DFT results

DFT-PBEsol run on defect stannite HgIn₂Te₄ finished: bulk modulus K = 28 GPa [measured: bulk modulus = 29.9 GPa (defect stannite, single crystal, 77 K, ultrasonic)]